## MgCdGa4O8 (F-43m)
PBEsol+D3 results
remark: doubtful
hole mass (harmonic mean over directions): 3.362 m_e

## Na2TaNbO6 (P4/mmm)
LDA results
remark: doubtful
hole mass (harmonic mean over directions): 1.515 m_e

## InGa2Al3N6 (Cm)
PBEsol results
hole mass (harmonic mean over directions): 0.576 m_e

## Ga5AlN6 (R3), (0001) in-plane biaxial strain of -0.8%
r2SCAN+rVV10 results
hole mass (harmonic mean over directions): 0.559 m_e
energy relative to the unstrained cell: 2.191 meV/atom
mean in-plane stress, positive in tension: -3.750 GPa

## alpha-Si3N4 (P31c), (0001) in-plane biaxial strain of +1%, no out-of-plane cell relaxation
PBE results
remark: doubtful
hole mass (harmonic mean over directions): 1.394 m_e
energy relative to the unstrained cell: 3.383 meV/atom

## HfWO5 (Pm)
r²SCAN results
hole mass (harmonic mean over directions): 2.197 m_e

## HfZrGe2O8 (I-4m2)
PBEsol results
hole mass (harmonic mean over directions): 2.363 m_e

## Ge3Si3N8 (Pm), (001) in-plane biaxial strain of -1.5%
PBEsol results
remark: doubtful
hole mass (harmonic mean over directions): 7.769 m_e

## ZnAl2O4 spinel (Fd-3m), (001) in-plane biaxial strain of +2.4%, no out-of-plane cell relaxation
rSCAN results
remark: doubtful
hole mass (harmonic mean over directions): 0.929 m_e

## InSc2AlN4 (P-4m2), (001) in-plane biaxial strain of +1.5%, no out-of-plane cell relaxation
PBEsol results
remark: doubtful
hole mass (harmonic mean over directions): 8.036 m_e

## HfO2 (C2/m), -1.6% biaxial strain in the (100) plane
r²SCAN results
remark: doubtful
hole mass (harmonic mean over directions): 3.500 m_e

## GeSi15 (Amm2), (010) in-plane biaxial strain of +1%
PBEsol results
hole mass (harmonic mean over directions): 0.213 m_e
energy relative to the unstrained cell: 2.576 meV/atom
mean in-plane stress, positive in tension: 2.011 GPa

## SrZnF4 (Cmc21)
r2SCAN+rVV10 results
remark: doubtful
hole mass (harmonic mean over directions): 2.184 m_e

## HfSi5N8 (I-4)
PBEsol results
remark: doubtful
hole mass (harmonic mean over directions): 2.042 m_e

## GeZrO4 (P-4m2)
PBE results
remark: doubtful
hole mass (harmonic mean over directions): 1.628 m_e

## LiSrLaSn3O9 (P3m1)
PBEsol results
hole mass (harmonic mean over directions): 1.448 m_e